formula	case	functional	remark	result
Pca2_1 HfO2 (011) slab in vacuum (8 cation layers)	polarization along c, H2O adsorbed on both sides, 2 per side per 37 Å² surface cell	LDA on r2SCAN+rVV10 geometries	not checked against measurements; includes the effect of the field from its faces' net charge	excess energy per surface area (mean of both faces, relative to the crystal and free H2O at 0 K) 0.258 J/m²; energy relative to the bulk monoclinic (P21/c) phase and free H2O at 0 K 123.2 meV per cation
Pca2_1 ZrO2 (111) slab in vacuum (4 cation layers)	without surface passivation, polar axis along [001]	r2SCAN on r2SCAN+rVV10 geometries	not checked against measurements; includes the effect of the field from its faces' net charge	excess energy per surface area (mean of both faces, relative to the crystal) 1.319 J/m²; energy relative to the bulk monoclinic (P21/c) phase 520.9 meV per cation
T-phase (P42/nmc) Hf0.5Zr0.5O2 (001) film with 2 layers of metal ions and vacuum on both sides	indices in the a, b, c = 3.6, 3.6, 5.2 Å setting, Hf/Zr alternating plane by plane, after adsorption of 2 H2O per side per 26 Å² cell	LDA on r2SCAN+rVV10 geometries	not checked against measurements; the film left that phase as it relaxed, and what it became depends on the search	excess energy per surface area (mean of both faces, relative to the crystal and free H2O at 0 K) -0.660 J/m²; energy relative to the bulk monoclinic (P21/c) phase and free H2O at 0 K -443.3 meV per cation